DFT results

Formula & Symmetry & Method & DMC correction to E$_{coh}$ [eV/atom] \\
\hline
trigonal AlSiSe$_3$ & P$\bar{3}$1m & diffusion Monte Carlo on cohesion (with LDA's fixed nodes, against r2SCAN+rVV10) & -0.12 \\
rhombohedral Mg$_3$TeO$_6$ & R3 & diffusion Monte Carlo on cohesion (with LDA's fixed nodes, against r2SCAN+rVV10) & -0.30 \\
cubic Cs$_4$SiTe$_4$ & P$\bar{4}$3m & diffusion Monte Carlo on cohesion (with LDA's fixed nodes, against r2SCAN) & 0.11 \\
rhombohedral Be$_4$SiC$_3$ & R$\bar{3}$m & diffusion Monte Carlo on cohesion (with LDA's fixed nodes, against r2SCAN) & -0.22 \\
tetragonal MgBeSe$_2$ & I$\bar{4}$2d & diffusion Monte Carlo on cohesion (with LDA's fixed nodes, against r2SCAN) & -0.08 \\
trigonal MgBe$_2$N$_2$ & P$\bar{3}$m1 & diffusion Monte Carlo on cohesion (with LDA's fixed nodes, against r2SCAN) & -0.21 \\
tetragonal Cs$_4$(OH)I$_3$ & P4mm & diffusion Monte Carlo on cohesion (with LDA's fixed nodes, against r2SCAN) & 0.12 \\
orthorhombic SiTe$_2$ & Ibam & diffusion Monte Carlo on cohesion (with LDA's fixed nodes, against r2SCAN) & 0.13 \\
alpha-quartz SiO$_2$ & - & diffusion Monte Carlo on cohesion (with LDA's fixed nodes, against r2SCAN) & 0.03 \\
Be4P2Te & P42/nmc & diffusion Monte Carlo on cohesion (with LDA's fixed nodes, against r2SCAN+rVV10) & -0.37 \\
trigonal Sc$_2$CHF & P3m1 & diffusion Monte Carlo on cohesion (with LDA's fixed nodes, against r2SCAN+rVV10) & -0.32 \\
rhombohedral MgSiF$_6$ & R$\bar{3}$ & diffusion Monte Carlo on cohesion (with LDA's fixed nodes, against r2SCAN) & 0.00 \\
orthorhombic Cs$_2$SiSb$_2$ & Ibam & diffusion Monte Carlo on cohesion (with LDA's fixed nodes, against r2SCAN) & 0.04 \\
SiB2CS2 & R3m & diffusion Monte Carlo on cohesion (with LDA's fixed nodes, against r2SCAN+rVV10) & -0.15 \\
orthorhombic Si$_2$B$_{11}$P & Cmc2$_1$ & diffusion Monte Carlo on cohesion (with LDA's fixed nodes, against r2SCAN) & -0.13 \\
tetragonal SiI$_4$ & I$\bar{4}$2m & diffusion Monte Carlo on cohesion (with LDA's fixed nodes, against r2SCAN) & 0.04 \\
MgBe12C5N2 & R-3m & diffusion Monte Carlo on cohesion (with LDA's fixed nodes, against r2SCAN) & -0.26 \\
hexagonal KSrBe$_2$(BO$_3$)$_2$F & P6$_3$/m & diffusion Monte Carlo on cohesion (with LDA's fixed nodes, against r2SCAN) & -0.12 \\
hexagonal AsF$_5$ & P6$_3$/mmc & diffusion Monte Carlo on cohesion (with LDA's fixed nodes, against r2SCAN+rVV10) & -0.01 \\
rocksalt CaSe & Fm$\bar{3}$m & diffusion Monte Carlo on cohesion (with LDA's fixed nodes, against r2SCAN) & -0.08 \\
monoclinic SiPN$_3$ & Cc & diffusion Monte Carlo on cohesion (with LDA's fixed nodes, against r2SCAN) & 0.02 \\
hexagonal ScAlCO & P6$_3$mc & diffusion Monte Carlo on cohesion (with LDA's fixed nodes, against r2SCAN) & -0.09 \\
tetragonal PBrO$_4$ & I$\bar{4}$ & diffusion Monte Carlo on cohesion (with LDA's fixed nodes, against r2SCAN) & -0.17 \\
monoclinic SbAs$_3$Te$_6$ & P2$_1$/m & diffusion Monte Carlo on cohesion (with LDA's fixed nodes, against r2SCAN+rVV10) & -0.20 \\
Y9Sb7O24 & R3 & diffusion Monte Carlo on cohesion (with LDA's fixed nodes, against r2SCAN) & 0.02 \\
rhombohedral Ca$_2$NF & R$\bar{3}$m & diffusion Monte Carlo on cohesion (with LDA's fixed nodes, against r2SCAN) & -0.20 \\
monoclinic SiB$_5$C & C2/m & diffusion Monte Carlo on cohesion (with LDA's fixed nodes, against r2SCAN) & -0.10 \\
orthorhombic NaLi$_2$B$_3$C$_3$ & Pnma & diffusion Monte Carlo on cohesion (with LDA's fixed nodes, against r2SCAN) & -0.07 \\
tetragonal NaCaSb & P4/nmm & diffusion Monte Carlo on cohesion (with LDA's fixed nodes, against r2SCAN) & -0.15 \\
orthorhombic SiTeI$_2$ & Pna2$_1$ & diffusion Monte Carlo on cohesion (with LDA's fixed nodes, against r2SCAN) & 0.08 \\
triclinic ScPS$_4$ & P$\bar{1}$ & diffusion Monte Carlo on cohesion (with LDA's fixed nodes, against r2SCAN+rVV10) & -0.26 \\
akimotoite (MgSiO$_3$) & - & diffusion Monte Carlo on cohesion (with LDA's fixed nodes, against r2SCAN) & -0.01 \\